Q: What does PBEsol give for NaTl-type LiZn (space group Fd-3m, no. 227)?
A: The phonon-limited resistivity at 300 K is 7.3 μΩ cm.